{"compound": "trigonal BaGaIO6", "space_group": "P312", "method": "HSE06", "formation energy [eV/atom]": -1.5}